First-principles data

O2S2SnSr2 (C2/m); PBEsol; average high-frequency dielectric constant: 5.285; n∞ (orientational average): 2.299
O2SSb2 (Pnnm); LDA (remark: doubtful: it relaxed to a cell whose proportions differ from the given one's by over 8%); volume per atom: 16.2 Å^3/atom
AgK2O4Sb (I-4), +1% biaxial strain in the (001) plane; r2SCAN+SOC; total energy per atom referenced to zero strain: 0.847 meV atom⁻¹; average in-plane stress (tensile positive): 0.763 GPa
Ga2YZn2 (I4/mmm); vdW-DF3-opt2; computed energy gap: 0.00 eV
Se2Te5Zn7 (R3m); PBEsol; computed energy gap: 0.56 eV
AuCa2NNi (P4/mmm); SevenNet-l3i5 (machine-learned potential); B0: 63 GPa
MgZrN2 (R-3m), +2% biaxial strain in the (0001) plane, other dimensions held; MACE-MPA-0+D3(BJ) (machine-learned potential); total energy per atom referenced to zero strain: 13.64 meV atom⁻¹; average in-plane stress (tensile positive): 9.294 GPa
niobium digermanide (Fddd); r²SCAN; density: 8.076 g/cm^3; mean NN distance: 2.622 Å; lattice parameter a: 4.995 Å; unit cell dimension b: 8.834 Å; length of lattice vector c: 8.877 Å; average nearest-neighbor distance at the 10-coordinate Nb site: 2.821 Å [experiment: NbGe2 (CrSi2 type, P6222): density = 8.2 g/cm³ (x-ray density)]
HNPb2 (P-3m1); HISS+SOC; volume per atom: 17.2 Å^3/atom
AgW5 (Cmmm), -2% biaxial strain in the (001) plane; EAM (force field); total energy per atom referenced to zero strain: 19.78 meV atom⁻¹; average in-plane stress (tensile positive): -10.04 GPa
MoSe3Te3Zr2 (P3m1); HSE06 (remark: doubtful: it includes the strain energy of another functional's geometry); heat of formation: -0.93 eV per atom
NaIn3P2Se2 (P-4m2); HSE06; heat of formation: -0.63 eV per atom
CdSe2TeZn2 (Cmc21); r2SCAN+D4; directionally averaged hole effective mass (harmonic mean): 0.294 m_0
MoNi6Zn (P4/mmm), on the lattice of MoPd6Zn; MACE-MPA-0 (machine-learned potential); softest optical mode frequency at q = 0 (negative if unstable): -29.46 cm⁻¹
AuBaPtZn2 (I4mm); optB88-vdW; heat of formation: -0.65 eV per atom
NbSe4W (Cm); rev-vdW-DF2; volume per atom: 21.1 Å^3/atom
S2SeTe3Zn6 (P1); r²SCAN (remark: without LO-TO splitting); ω_max(Γ): 300 cm⁻¹
ordered Mg0.5Cd0.5Ga2O4 (F-43m); LDA; CBM effective mass: 0.24 m_0
ordered GdInSe2.5S0.5 (Cm); r2SCAN0; largest on-site spin moment: 7.054 Bohr magnetons
ordered Sn0.5Ge0.5S0.25Se0.75 (Pm); r2SCAN+rVV10; shortest Sn–neighbor distance in the first coordination shell: 2.625 Å; longest Sn bond length in the first coordination shell: 2.755 Å
HfZrPtSe6 (P3m1), +0.5% biaxial strain in the (0001) plane; sX-LDA; total energy per atom referenced to zero strain: 0.552 meV atom⁻¹; average in-plane stress (tensile positive): 0.831 GPa
AgAlSr2 (Fm-3m); MACE-MPA-0 (machine-learned potential); B0: 26 GPa
ordered GeS0.5Se0.25Te0.25 (Cm); optB86b-vdW (remark: doubtful: it includes the strain energy of another functional's geometry); heat of formation: -0.25 eV per atom
CdCl4Na2 (Cmmm); PBEsol (remark: without LO-TO splitting); ω_max(Γ): 216 cm⁻¹